DFT results

According to WC, the Ag-Au-Sn compound Ag₂Au₂Sn in #8 (remark: doubtful: it includes the strain energy of another functional's geometry) has an excess enthalpy over a mechanical mixture of I4/m Ag₄Sn and I4/m Au₄Sn of -44.67 meV/atom.